{"compound": "Cu3 Si1 Te4", "space_group": "I-42m, #121", "system": "neutral Cu monovacancy (V_Cu) (site 2 of 2), 32-atom cell, chemical potentials of the pure elements", "method": "r2SCAN+SOC", "remark": "doubtful: it includes the strain energy of another functional's geometry", "formation energy [eV]": 0.6}
{"compound": "Mg2 Pt9 Sb1", "space_group": "P4/mmm, #123", "system": "neutral Mg monovacancy (V_Mg), 24-atom cell, chemical potentials of the pure elements", "method": "MACE-MPA-0 (machine-learned potential)", "formation energy [eV]": 3.3}
{"compound": "RaMnTeO6", "space_group": "P312", "system": "neutral Ra interstitial, 27-atom cell, from the pure elements", "method": "DFT (r2SCAN)", "formation energy [eV]": 0.6}
{"compound": "Nb3 Ta13", "space_group": "Amm2, #38", "system": "neutral Ta monovacancy (V_Ta) (site 2 of 7), Nb-rich environment, 32 atoms per supercell", "method": "DFT (r2SCAN)", "formation energy [eV]": 2.9}
{"compound": "Cd3 Pb3 S5 Se1", "space_group": "P1, #1", "system": "neutral antisite S on the Pb sublattice (S_Pb) (site 2 of 3), 24-atom cell, chemical potentials of the pure elements", "method": "PET-OMAD-S (machine-learned potential)", "formation energy [eV]": 1.8}
{"compound": "Ca1 S1 Se1 Sr1", "space_group": "R3m, #160", "system": "neutral antisite S on the Se sublattice (S_Se), 28-atom cell, chemical potentials of the pure elements", "method": "r2SCAN+D4", "formation energy [eV]": -0.3}
{"compound": "Mg9InSn2", "space_group": "P4/mmm", "system": "neutral Sn interstitial, 24-atom cell, from the pure elements", "method": "hybrid DFT (HSE06)", "remark": "doubtful: it includes the strain energy of another functional's geometry", "formation energy [eV]": 2.3}
{"compound": "Al3 Nb1 Pt12", "space_group": "P4/mmm, #123", "system": "neutral Pt monovacancy (V_Pt) (site 4 of 5), 32-atom cell, chemical potentials of the pure elements", "method": "DFT (PBEsol)", "formation energy [eV]": 1.9}